DFT results

| Crystal | Case | Theory | Shortest nonbonded distance from adsorbate W to surface H [Å] |
|---|---|---|---|
| W(CO)6 on the Ge(100)-(2×1):H surface, one H on every dimer atom | coverage 0.78 per nm², intact | r²SCAN+rVV10 | 3.50 |